First-principles data

ZnBr3 (C2, No. 5); vdW-DF2 (remark: doubtful: it relaxed to a cell whose proportions differ from the given one's by over 8%); lowest ω_opt(Γ) (< 0 if imaginary) 42.66 cm-1
GaAl4AsSb4 (Cm); MACE-MPA-0 (machine-learned potential); lowest ω_opt(Γ) (< 0 if imaginary) 56.04 cm-1
Ta4Zr4TeSe3 (I4mm, No. 107); rVV10; lowest ω_opt(Γ) (< 0 if imaginary) 55.13 cm-1
Zn4Mg3Se3Te4 (R3m); PET-MAD-S 1.6 (machine-learned potential); lowest ω_opt(Γ) (< 0 if imaginary) 21.76 cm-1
AuTi2Zr2 (Cmmm, No. 65); PET-OMat-S (machine-learned potential); lowest ω_opt(Γ) (< 0 if imaginary) 53.41 cm-1
RhNb2 (Fmmm, No. 69); HISS; lowest ω_opt(Γ) (< 0 if imaginary) 114.6 cm-1
Sn2Pb4S3Te3 (P3m1, No. 156); PET-OMAD-S (machine-learned potential); lowest ω_opt(Γ) (< 0 if imaginary) 27.34 cm-1
MgS (P6_3mc, No. 186); PBEsol; lowest ω_opt(Γ) (< 0 if imaginary) 59.65 cm-1; average electronic part of the relative permittivity 4.117; directionally averaged long-wavelength refractive index 2.029; extraordinary minus ordinary refractive index 0.013 [observed: MgS (halite type, Fm-3m): refractive index 2.272 (at 589 nm); MgS (rock-salt, Fm-3m): electronic permittivity 5.11]
ScTiRuIn (P4mm); PET-MAD-S 1.6 (machine-learned potential); lowest ω_opt(Γ) (< 0 if imaginary) 93.16 cm-1
Cu4Ni5Co (P4/mmm, No. 123); PET-OMat-S (machine-learned potential); lowest ω_opt(Γ) (< 0 if imaginary) 62.48 cm-1
V3Re3Sb2 (R32); SevenNet-l3i5 (machine-learned potential); lowest ω_opt(Γ) (< 0 if imaginary) 67.77 cm-1
MnPtY (Pmma, No. 51); PBEsol (remark: not the ground state); lowest ω_opt(Γ) (< 0 if imaginary) 69.24 cm-1
CH7F5N6O2S (P-1), at 2 GPa; CHGNet 0.3.0+D3(BJ) (machine-learned potential) (remark: doubtful: it relaxed to a cell whose proportions differ from the given one's by over 8%); lowest ω_opt(Γ) (< 0 if imaginary) 54.37 cm-1
Cs3ReO4 (I-42m); MACE-MPA-0+D3(BJ) (machine-learned potential) (remark: doubtful: it relaxed to a cell whose proportions differ from the given one's by over 8%); lowest ω_opt(Γ) (< 0 if imaginary) 30.39 cm-1
Cd5ZnS3Te3 (Cm); MACE-MPA-0 (machine-learned potential); lowest ω_opt(Γ) (< 0 if imaginary) 30.20 cm-1
Cd2SrAs2 (P-3m1, No. 164), +1.6% strain along [0001], no Poisson relaxation; LDA; lowest ω_opt(Γ) (< 0 if imaginary) 60.83 cm-1